the gas-phase ion-pair formation e⁻ + AlCl(NMe2) → AlCl⁻ + NMe2⁺ + e⁻ was studied in PBE0-D3(BJ)//ωB97X-D3(BJ) (remark: not checked against measurements; a ground state's spin is unsure; the ion is taken intact, though it has a lower isomer), where its 0 K thermochemical limit for the reaction equals 10.33 eV. the reaction MoO2* → MoO* + O* on Mo(321) precovered with 16.2 Si per nm² (1.11 nm² cell) was studied in harmonic transition-state theory on r²SCAN+rVV10//rev-vdW-DF2 (remark: the same calculation in rev-vdW-DF2 missed its lab check on clean surfaces' barriers; the surface itself rearranges; the barrier may be far too high, as the path may not begin at the reactant's lowest pose; the saddle has no imaginary mode on a rigid slab), where its log10(k_f/s⁻¹) at 200 °C equals -4.8, its log10(k_f/s⁻¹) at 300 °C equals -1.6 and its log10(k_f/s⁻¹) at 400 °C equals 0.7. the reaction NbCp(CO)* → Nb(CO)* + (Cp)* on Si-terminated NbSi2(10-12) was studied in harmonic transition-state theory on r²SCAN+rVV10//rev-vdW-DF2 (remark: the same calculation in rev-vdW-DF2 missed its lab check on barriers; the surface itself rearranges; the barrier may be too low, as DFT didn't follow the whole path), where its log10(k_f/s⁻¹) at 200 °C equals -18.6, its log10(k_f/s⁻¹) at 300 °C equals -13.0, its log10(k_f/s⁻¹) at 400 °C equals -9.1 and its log10 of the reverse rate constant in s⁻¹ at 300 °C, per site at unit coverages equals -1.0. Within DFT (LDA), Al0.67Sc0.33N in the flat-layer P6_3/mmc-type hexagonal structure (planarity imposed), 16.7% of cation sites occupied by Ga (pinned to the wurtzite polymorph's (0001) surface mesh, biaxial in-plane strain of 0%, cation disorder from a single Al24Sc16Ga8N48 SQS) (remark: not checked against measurements) is found to have a lattice parameter a of 3.249 Å and a c-axis lattice constant of 4.497 Å. Within HSE06 ΔSCF on r²SCAN+rVV10 geometries, a C atom (in C12H34N4Zr; bonded to 2 H, N and C; one of 4 alike) of reacted Zr(NEtMe)4 (turned into C12H34N4Zr (with H2 from the slab, on O)) on silanol-terminated SiO2 (α-cristobalite, (101) face) with 4.9 single ≡Si–OH sites per nm² (coverage 0.61 × 10¹⁴ cm⁻²) (remark: its lab check passed, but had no case like this; other products may be lower) is found to have a C 1s binding energy (referenced to the vacuum level of the adsorbate-free surface, calibrated to one measured line) of 291.79 eV. the aluminum–copper neutral-atom pair in isolation (state: lowest found, energy reference: free atoms) was studied in scalar-relativistic r²SCAN (remark: not checked against measurements), where its energy relative to the separated atoms at R = 1.8 Å equals -0.756 eV and its energy relative to the separated atoms at R = 2 Å equals -2.015 eV. Co at the (11-23)[1-100] symmetric tilt grain boundary in hcp Ru (sitting substitutionally on Ru positions, solute excess counted as 3.63 solute atoms per nm²) was studied in r²SCAN + Landauer transport (remark: this method missed its lab check on pure metals' clean boundaries; the solute changed the boundary's structure; what a magnetic solute adds depends strongly on the functional; the functionals differ on the solute's moment; may not be converged), where its RA of the spin-up channel alone equals 1.30 fΩ m² and its AR_↓ equals 1.24 fΩ m². N2 adsorbed on Si0.5Ge0.5(100) with OH on the Si and H on the Ge of each dimer, on alternate sides of the row (0.82 intact molecules per nm²) was studied in r²SCAN+rVV10 (remark: one random arrangement of the alloy), where its adsorption-induced deformation energy of the surface equals 0.02 eV, its deformation energy of the adsorbate equals 0.00 eV, its interaction energy between the distorted adsorbate and distorted surface equals -0.17 eV, its nonlocal dispersion contribution to the adsorption energy equals -0.08 eV, its ΔZPE_ads equals 0.02 eV and its highest adsorbate harmonic frequency equals 2434 1/cm.